* isolated HfO2(100) slab of 7 cation layers cleaved from the bulk polar orthorhombic Pmn21 phase, orientation given in the axes of a 3.4 × 5.1 × 3.8 Å cell, both faces clean: r2SCAN+rVV10 (remark: not checked against measurements; it may have no barrier to the lower form; only metastable) polar displacement at the film centre normalised to bulk, projected on the bulk polarisation direction 103 %, in-plane cation–anion polar displacement magnitude δ_∥ at the film center 0.324 Å, out-of-plane polar displacement of cations relative to anions at the film centre (magnitude) 0.000 Å
* Pca2_1 ZrO2 (101) slab in vacuum (8 cation layers), [001] polar axis, added O coverage of 3 per 37 Å² on each face, bound as peroxide: r2SCAN+rVV10 (remark: not checked against measurements) polar displacement at the film centre normalised to bulk, projected on the bulk polarisation direction 56 %, in-plane cation–anion polar displacement magnitude δ_∥ at the film center 0.145 Å, mid-film polar displacement δ_z (cations relative to anions, z toward the positive face) 0.085 Å